| crystal | case | method | remark | ²⁵Mg HFC principal component Aii (smallest in magnitude) [MHz] | ²⁵Mg HFC principal component Aii (middle in magnitude) [MHz] | principal value of A(²⁵Mg) with the greatest magnitude [MHz] |
|---|---|---|---|---|---|---|
| MgO | Tc_Mg, charge 0, spin 1/2, about D4h symmetry, nucleus: Mg with 6 O at 2.09 to 2.12 Å, 2.99 Å from the atom with the most spin, mean of 4 alike | hybrid DFT (HSE06) | the isotropic part lacks core polarization | -0.04 | -0.05 | -0.51 |